{"formula": "P63mc AlN containing 1.3×10²¹ cm⁻³ of O_N substitutional defects (2.78% of N sites)", "case": "neutral dopants in a periodic supercell, undoped r2SCAN lattice parameters, without SOC", "xc": "LAK on r²SCAN geometries", "remark": "the same calculation in HSE06 missed its lab check", "theoretical Δ(EC − EV) of the pristine host with the same density n of jellium-compensated electrons [eV]": -0.042}
{"formula": "BAs (F-43m) with 3.12% of the B atoms replaced by Be (1.1×10²¹ cm⁻³)", "case": "neutral dopants in a periodic supercell, undoped r2SCAN lattice parameters, without SOC", "xc": "HSE06 on r²SCAN geometries", "remark": "this method missed its lab check", "theoretical band gap change of the undoped host at the same hole concentration in a jellium background [eV]": -0.014, "conductivity effective mass of the undoped host with an equal hole concentration in jellium [m_0]": 0.350, "unscreened Drude plasma frequency of the pure host with equivalent jellium-compensated hole doping [eV]": 2.12}
{"formula": "fluorine-doped Ga2O3 in the α (R-3c) phase (F on 2.08% of O sites, 1.3×10²¹ F atoms per cm³)", "case": "neutral dopants in a periodic supercell, undoped r2SCAN lattice parameters, without SOC", "xc": "LAK on r²SCAN geometries", "remark": "the same calculation in HSE06 missed its lab check", "theoretical Δ(EC − EV) of the pristine host with the same density n of jellium-compensated electrons [eV]": -0.014, "m*_opt (undoped host + jellium, same electron concentration) [m_0]": 0.438, "unscreened plasma frequency of the undoped host with the same number of electrons in a jellium background [eV]": 2.02}
{"formula": "MgZnO2 (Pmc21) with F on 3.12% of the O sites (1.3×10²¹ cm⁻³)", "case": "ordered alloy, periodic array of neutral dopants, site beside 2 Mg and 2 Zn, at the undoped r2SCAN lattice, site symmetry m, no spin-orbit coupling", "xc": "HSE06 on r²SCAN geometries", "remark": "this method missed its lab check; another form is close in energy, and other methods may prefer it", "theoretical Δ(EC − EV) of the pristine host with the same density n of jellium-compensated electrons [eV]": -0.164, "optical band gap widening (undoped host, same electron concentration, jellium background) [eV]": 0.994, "m*_opt (undoped host + jellium, same electron concentration) [m_0]": 0.473, "unscreened plasma frequency of the undoped host with the same number of electrons in a jellium background [eV]": 1.96}
{"formula": "CdTe (F-43m) with Al on 3.12% of the Cd sites (4.5×10²⁰ cm⁻³)", "case": "periodic array of neutral dopants, at the undoped r2SCAN+rVV10 lattice, no spin-orbit coupling", "xc": "HSE06 on r²SCAN geometries", "remark": "this method missed its lab check", "theoretical Δ(EC − EV) of the pristine host with the same density n of jellium-compensated electrons [eV]": -0.048}
{"formula": "BP (F-43m) with Be on 3.12% of the B sites (1.3×10²¹ cm⁻³)", "case": "periodic array of neutral dopants, at the undoped r2SCAN lattice, no spin-orbit coupling", "xc": "LAK on r²SCAN geometries", "remark": "the same calculation in HSE06 missed its lab check", "theoretical band gap change of the undoped host at the same hole concentration in a jellium background [eV]": 0.021, "conductivity effective mass of the undoped host with an equal hole concentration in jellium [m_0]": 0.420, "unscreened Drude plasma frequency of the pure host with equivalent jellium-compensated hole doping [eV]": 2.10}
{"formula": "MgZnO2 (Pmc21) with 6.25% of the Zn sites occupied by Nb (1.3×10²¹ cm⁻³)", "case": "ordered alloy supercell, periodic charge-neutral doping, pristine r2SCAN lattice constants, SOC not included", "xc": "TASK on r²SCAN geometries", "remark": "the same calculation in HSE06 missed its lab check", "theoretical Δ(EC − EV) of the pristine host with the same density n of jellium-compensated electrons [eV]": -0.095, "optical band gap widening (undoped host, same electron concentration, jellium background) [eV]": 0.948, "m*_opt (undoped host + jellium, same electron concentration) [m_0]": 0.512, "unscreened plasma frequency of the undoped host with the same number of electrons in a jellium background [eV]": 1.89}
{"formula": "MgZnO2 (Pmc21) with 12.5% of the Mg sites occupied by In (2.6×10²¹ cm⁻³)", "case": "ordered alloy supercell, periodic charge-neutral doping, pristine r2SCAN lattice constants, SOC not included", "xc": "TASK on r²SCAN geometries", "remark": "the same calculation in HSE06 missed its lab check", "theoretical Δ(EC − EV) of the pristine host with the same density n of jellium-compensated electrons [eV]": -0.184, "optical band gap widening (undoped host, same electron concentration, jellium background) [eV]": 1.350, "m*_opt (undoped host + jellium, same electron concentration) [m_0]": 0.593, "unscreened plasma frequency of the undoped host with the same number of electrons in a jellium background [eV]": 2.48}
{"formula": "ZnTe (F-43m) with 6.25% of the Zn atoms replaced by Li (1.1×10²¹ cm⁻³)", "case": "neutral dopants in a periodic supercell, lattice constants fixed at the undoped r2SCAN+rVV10 values, without SOC", "xc": "HSE06 on r²SCAN geometries", "remark": "this method missed its lab check", "theoretical band gap change of the undoped host at the same hole concentration in a jellium background [eV]": -0.010, "increase in the absorption threshold energy on adding the same number of holes to the undoped host in jellium [eV]": 0.460, "conductivity effective mass of the undoped host with an equal hole concentration in jellium [m_0]": 0.533, "unscreened Drude plasma frequency of the pure host with equivalent jellium-compensated hole doping [eV]": 1.70}